Calculated properties

## VNiSi in Pnma, (100) surface, 11.8 Å film
DFT-HSE06 results
computed energy band gap: 0.00 eV

## Rb2InBiI6 in R3
DFT (LDA) results
formation energy from the elements: -1.19 eV/atom

## Ti5Ge in Cmmm
PET-MAD-S 1.6 (machine-learned potential) results
mean atomic volume: 16.4 Å^3/atom

## CaZn2Al2, (100) film, about 8 Å thick, with Ga for the outermost Al
DFT-PBEsol results
mean distance to the closest neighbouring atom: 2.634 Å
thickness between the outermost atoms: 6.334 Å
shortest interatomic distance between a substituted site and the remainder of the film: 2.553 Å

## Ga2TeS in C2/m, sheet, 1 layer
PBEsol+D3(BJ) results
remark: doubtful: it includes the strain energy of another functional's geometry
formation energy from the elements: -0.37 eV/atom

## Y4SbAsSe2 in P2/m, neutral missing Y atom (next to 2 As, 1 Sb and 3 Se), simulation box of 32 atoms
DFT-r2SCAN results
average displacement of first-nearest-neighbor atoms away from the defect site: 0.030 Å
largest displacement of a host atom: 0.172 Å

## LaCoN3 in P-1, neutral missing N atom (4-fold site), simulation box of 30 atoms
LDA+U results
M_tot per cell: 9 μ_B
largest atomic spin magnetic moment: 2.399 μ_B

## FeIn2Se4 in I-42m, (101) surface, 15.4 Å film
MS-B86bl results
EA: 4.96 eV

## Ti5ZnGa2 in C2/m, Au substituting for Zn, 1/4 substitution
DFT-PBEsol results
electronic DOS in a window of about ±0.4 eV centered on the Fermi energy: 0.970 states/eV per atom

## In4Ga3AlP8 in Pm, neutral missing In atom (site 1 of 4), simulation box of 32 atoms
DFT-PBEsol results
largest atomic spin magnetic moment: 0.322 μ_B

## Tl4InI5 in Immm
DFT-PBEsol results
Hill shear modulus: 7.31 GPa
polycrystalline Young's modulus (Hill): 19.33 GPa
ν (Hill average): 0.321
longitudinal acoustic velocity (polycrystalline average): 2.080 km s⁻¹
transverse wave speed cT in a polycrystalline solid: 1.067 km s⁻¹

## Sc3Au2Cu in P4/mmm, (110) surface, 7.0 Å film
DFT-HSE06 results
electronic DOS in a window of about ±0.2 eV centered on the Fermi energy: 0.597 states/eV per atom

## Nb2Ru3Al in P4/mmm, (101) surface plane, d_slab = 11.7 Å
r2SCAN+SOC results
electronic DOS in a window of about ±0.2 eV centered on the Fermi energy: 0.527 states/eV per atom

## Zr4HfWPd2Si8 in Cm
DFT-r2SCAN results
remark: doubtful: the cells may differ in a second way, such as a distortion that only some of them made, so their differences needn't come from the stated change
mean distance to the closest neighbouring atom: 2.518 Å

## BaCaBiBr in R-3m
PET-MAD-S 1.6 (machine-learned potential) results
Hill shear modulus: 13.59 GPa
polycrystalline Young's modulus (Hill): 34.90 GPa
elastic modulus C11: 44.01 GPa
elastic modulus C12: 22.29 GPa
elastic modulus C13: 18.50 GPa
elastic modulus C33: 37.60 GPa

## YSc5N6 in P4/mmm, Hf substituting for Sc (site 2 of 3), 1/20 substitution
DFT-HSE06 results
remark: doubtful: it includes the strain energy of another functional's geometry
energy of substitution: -0.27 eV

## FeCo7Pd4 in P3m1
HSEsol results
electronic DOS in a window of about ±0.4 eV centered on the Fermi energy: 0.320 states/eV per atom
spin polarisation in the vicinity of the Fermi level: -28.64 %
largest atomic spin magnetic moment: 3.290 μ_B

## MoWIn2O8 in P-1
DFT-HSE06 results
total magnetic moment per atom: 0.17 Bohr magnetons per atom

## NbWCrMn in F-43m
DFT-r2SCAN results
unit-cell parameter a: 6.056 Å

## Cd6STe5 in C222, neutral S-on-Te antisite (site 1 of 3), 24-atom cell, from the pure elements
MACE-MPA-0 (machine-learned potential) results
formation energy E_f: -0.05 eV

## SrRuCoO6 in P312
DFT-r2SCAN results
largest atomic spin magnetic moment: 1.146 μ_B

## Zr3Cr2N5 in C2/m
DFT-r2SCAN results
unit-cell parameter a: 10.29 Å
lattice parameter b: 3.140 Å
c lattice constant: 7.721 Å

## MnAuZn6 in P4/mmm
vdW-DF-cx results
remark: doubtful
spin polarisation in the vicinity of the Fermi level: -24.04 %

## PbCdBr2I2 in C2/m
r2SCAN+D3(BJ) results
mean atomic volume: 36.1 Å^3/atom